## hexagonal YGaO3 [P63cm]
HSE06 hybrid DFT results
computed band gap: 4.71 eV

## SrP3 [C2/m]
HSE06 hybrid DFT results
magnetic moment: 0.00 μB per atom